Calculated properties

ordered In0.5Al0.5P (space group P-4m2), under biaxial strain of +3% in the (001) plane | r²SCAN | energy relative to the unstrained structure 13.94 meV per atom | average in-plane stress (tensile positive) 3.165 GPa
SrZn2Cl2F4 (space group Cm) | SevenNet-0+D3(BJ) (machine-learned potential) (remark: doubtful: the cell and its end members may not have kept one structure) | energy of mixing ΔE_mix (reference states: SrZn2F6 and SrZn2Cl6, both in space group C2/m) 14.49 meV per atom
hafnium molybdenum germanide (HfMoGe) (space group Pnma), uniaxially strained by +1% along [010] | r²SCAN | lowest zone-center optical phonon frequency (negative if imaginary) 85.98 1/cm
sodium lithium magnesium chloride (NaLiMgCl4) (space group P2/m) | GGA-PBEsol | bulk modulus 22 GPa